Calculated properties

- Sr4Nb3VO12 (Im-3m): r²SCAN+U principal component of the electric field gradient at the strontium site -1.70 ×10²¹ V/m², Sr-site field-gradient asymmetry parameter 0.00, modulus of the strontium nuclear quadrupole coupling e²Qq/h 12.5 MHz, highest NQR transition frequency for Sr 2.09 MHz, principal component of the electric field gradient at the niobium site -6.85 ×10²¹ V/m², Nb-site field-gradient asymmetry parameter 0.00
- TaNiGe (P4/nmm): r2SCAN principal component of the electric field gradient at the tantalum site -10.7 ×10²¹ V/m², Ta-site field-gradient asymmetry parameter 0.00, modulus of the tantalum nuclear quadrupole coupling e²Qq/h 823 MHz, highest NQR transition frequency for Ta 176 MHz, principal component of the electric field gradient at the nickel site 0.56 ×10²¹ V/m², Ni-site field-gradient asymmetry parameter 0.00
- SrAc₂S₄ (I-42d): r²SCAN+rVV10 principal component of the electric field gradient at the strontium site 2.64 ×10²¹ V/m², Sr-site field-gradient asymmetry parameter 0.00, modulus of the strontium nuclear quadrupole coupling e²Qq/h 19.5 MHz, highest NQR transition frequency for Sr 3.25 MHz, principal component of the electric field gradient at the actinium site 12.3 ×10²¹ V/m², Ac-site field-gradient asymmetry parameter 0.34
- C₁₄H₆Dy₂K₂O₁₈ (P-1): r²SCAN+rVV10 principal component of the electric field gradient at the potassium site 1.90 ×10²¹ V/m², K-site field-gradient asymmetry parameter 0.84, modulus of the potassium nuclear quadrupole coupling e²Qq/h 2.77 MHz, highest NQR transition frequency for K 1.54 MHz